Within DFT (LDA), nitrogen-site silicon (site 1 of 2) in boron nitride (BN) in P$\bar{6}$m2, No. 187 (1 in 24) is found to have a net spin magnetization integrated over the cell of 1 Bohr magnetons and a highest spin moment of any atom of 0.588 Bohr magnetons.
Ti substituting for Ta in ferroelectric LiTaO3 in R3c (1 in 8) was studied in DFT-PBEsol (remark: doubtful), where its net spin magnetization integrated over the cell equals 0.998 Bohr magnetons and its highest spin moment of any atom equals 0.109 Bohr magnetons.